Computed values

compound	method	remark	result
glassy Co0.66B0.28W0.06	r²SCAN	a learned potential made the glass	harmonic heat capacity (500 K) 0.438 J/(g K); harmonic heat capacity (600 K) 0.448 J/(g K)
Si0.6La0.24Al0.16O1.8 glass	r2SCAN+rVV10	a learned potential made the glass	harmonic heat capacity (100 K) 0.220 J/(g K); harmonic heat capacity (150 K) 0.328 J/(g K); harmonic heat capacity (200 K) 0.416 J/(g K); harmonic heat capacity (250 K) 0.488 J/(g K); harmonic heat capacity (300 K) 0.546 J/(g K); harmonic heat capacity (400 K) 0.632 J/(g K)
S0.49Se0.27Ge0.13Te0.11 glass	r2SCAN+rVV10	a learned potential made the glass	harmonic heat capacity (100 K) 0.250 J/(g K); harmonic heat capacity (150 K) 0.308 J/(g K); harmonic heat capacity (200 K) 0.342 J/(g K); harmonic heat capacity (250 K) 0.363 J/(g K); harmonic heat capacity (300 K) 0.376 J/(g K); harmonic heat capacity (400 K) 0.391 J/(g K)
glassy Fe0.81B0.14Co0.05	r²SCAN	a learned potential made the glass	harmonic heat capacity (500 K) 0.478 J/(g K); harmonic heat capacity (600 K) 0.486 J/(g K)
amorphous Zr69Y31 oxide	r2SCAN+rVV10	a learned potential made the glass	harmonic heat capacity (500 K) 0.533 J/(g K); harmonic heat capacity (600 K) 0.550 J/(g K)
silicon magnesium oxynitride glass (Mg/(Si+Mg) = 0.19, N/(N+O) = 0.69)	r2SCAN+rVV10	a learned potential made the glass	harmonic heat capacity (500 K) 0.979 J/(g K); harmonic heat capacity (600 K) 1.05 J/(g K)
Si0.4Al0.31Ti0.19B0.1O1.79 glass	r2SCAN+rVV10	a learned potential made the glass	harmonic heat capacity (100 K) 0.259 J/(g K); harmonic heat capacity (150 K) 0.414 J/(g K); harmonic heat capacity (200 K) 0.545 J/(g K); harmonic heat capacity (250 K) 0.653 J/(g K); harmonic heat capacity (300 K) 0.741 J/(g K); harmonic heat capacity (400 K) 0.872 J/(g K)
Si0.78B0.22O1.89 glass	r2SCAN+rVV10	a learned potential made the glass	harmonic heat capacity (500 K) 1.01 J/(g K); harmonic heat capacity (600 K) 1.08 J/(g K)